First-principles data

Crystal  Symmetry  Case  Method  Remark  Result
otherwise H-covered Si(001)-2×1  -  band of the C-H stretch of CH bonded to C and Si (2 modes per cell) at the reacting site after the step C2H2(g) → C2H2* (at the two atoms of one dimer (bare Si and bare Si)), 2.4 nm² cell  DFT-PBEsol  not checked against measurements; the product may have lower forms  infrared intensity I⊥ (per cell, field perpendicular to the surface plane) 10 km/mol
Ag  Fm3̄m  Ga_Ag–In_Ag defect pair, 108-atom host supercell  DFT (r2SCAN)  -  Ga–In interatomic distance (most energetically favourable geometry identified) 5.04 angstrom